Within r²SCAN+rVV10, the Cr2ReO6(100) surface (P42/mnm) (slab thickness = 9.0 Å) is found to have a maximum local spin moment of 2.538 μB. The (010) surface of GdF3 (Pnma) (7.0 Å film) was studied in HSE06 hybrid DFT, where its maximum local spin moment equals 6.845 μB.